With DFT-PBEsol, we obtain for awaruite (FeNi₃) (+1.5% uniaxial strain along [001], other dimensions held) an average nearest-neighbour interatomic distance of 2.466 angstrom, a smallest first-neighbour distance of iron of 2.466 angstrom and a distance from iron to the furthest atom in its first coordination sphere of 2.485 angstrom.

With DFT-PBEsol, we obtain for Ge2SiN4 (P21/m) (+2% uniaxial strain along [100], other dimensions held) an average nearest-neighbour interatomic distance of 1.793 angstrom, a smallest first-neighbour distance of silicon of 1.744 angstrom and a distance from silicon to the furthest atom in its first coordination sphere of 1.778 angstrom.

With DFT-PBE, we obtain for a two-dimensional crystal of MoSe₄Sn (on the lattice of SnMoS4) an average nearest-neighbour interatomic distance of 2.573 angstrom, a thickness d from the bottommost to the topmost atom of 3.420 angstrom and an average distance from the Se site to its 3 nearest neighbors of 2.646 angstrom.

Calculations on C₃Nb₄Zr₂ (#12) (on the lattice of Nb4V2C3) with DFT-r2SCAN yield an average nearest-neighbour interatomic distance of 2.145 angstrom and an average distance from the Zr site to its 3 nearest neighbors of 2.213 angstrom.

With DFT-r2SCAN, we obtain for a sheet of HfTiTe4 an average nearest-neighbour interatomic distance of 2.814 angstrom, a thickness d from the bottommost to the topmost atom of 3.482 angstrom, a cell parameter a of 3.905 angstrom, a unit-cell parameter b of 6.777 angstrom and an average distance from the Te site to its 3 nearest neighbors of 2.837 angstrom.

With DFT-PBEsol, we obtain for O₁₀Ta₃V (#38) (+4.5% shear strain between [001] and [100]) an average nearest-neighbour interatomic distance of 1.820 angstrom and a distance from oxygen to the furthest atom in its first coordination sphere of 2.001 angstrom.

With DFT-PBEsol, we obtain for C₅TaTi₄ (#166) (+1.5% biaxial strain in the (0001) plane, other dimensions held) an average nearest-neighbour interatomic distance of 2.178 angstrom, a smallest first-neighbour distance of carbon of 2.163 angstrom and a distance from carbon to the furthest atom in its first coordination sphere of 2.205 angstrom.

With DFT-PBEsol, we obtain for GeLi₃ (#225) (remark: doubtful) an average nearest-neighbour interatomic distance of 2.685 angstrom, a cell parameter a of 6.201 angstrom and an average distance from the Li site to its 8 nearest neighbors of 2.685 angstrom.

With DFT-PBEsol, we obtain for Li2TaNbO6 (R-3) (+2% biaxial strain in the (0001) plane, other dimensions held) an average nearest-neighbour interatomic distance of 2.007 angstrom, a smallest first-neighbour distance of lithium of 2.070 angstrom and a distance from lithium to the furthest atom in its first coordination sphere of 2.070 angstrom.

Calculations on cubic perovskite AlNdO₃ (#221) (on the lattice of GdAlO3) with DFT-PBE yield an average nearest-neighbour interatomic distance of 2.023 angstrom and an average distance from the Nd site to its 12 nearest neighbors of 2.642 angstrom.

Calculations on ordered Sn₀.₂₅Si₀.₇₅ (#146) (on the lattice of GeSi3) with DFT-PBEsol yield an average nearest-neighbour interatomic distance of 2.331 angstrom and an average distance from the Sn site to its 4 nearest neighbors of 2.514 angstrom.

With DFT-r2SCAN, we obtain for CHf₃N₃Ti (#99) (+2% biaxial strain in the (110) plane, other dimensions held) an average nearest-neighbour interatomic distance of 2.200 angstrom, a smallest first-neighbour distance of carbon of 2.191 angstrom and a distance from carbon to the furthest atom in its first coordination sphere of 2.295 angstrom.

Calculations on Fe2Co2PtNi (Amm2) (+2% biaxial strain in the (001) plane, other dimensions held) with DFT-PBE yield an average nearest-neighbour interatomic distance of 2.486 angstrom, a smallest first-neighbour distance of platinum of 2.681 angstrom and a distance from platinum to the furthest atom in its first coordination sphere of 3.032 angstrom.

With DFT-PBE, we obtain for Al₃BIn₂N₆ (#156) (on the lattice of Ga2Al3BN6) an average nearest-neighbour interatomic distance of 1.806 angstrom and an average distance from the In site to its 4 nearest neighbors of 2.023 angstrom.

With DFT-PBEsol, we obtain for CdLi₂Se₄Si (#82) (+2.4% biaxial strain in the (001) plane, other dimensions held) an average nearest-neighbour interatomic distance of 2.425 angstrom, a smallest first-neighbour distance of selenium of 2.299 angstrom and a distance from selenium to the furthest atom in its first coordination sphere of 2.689 angstrom.

With DFT-PBEsol, we obtain for Mg5In3 (P3m1) (on the lattice of Cd5In3) an average nearest-neighbour interatomic distance of 3.146 angstrom and an average distance from the Mg site to its 12 nearest neighbors of 3.165 angstrom.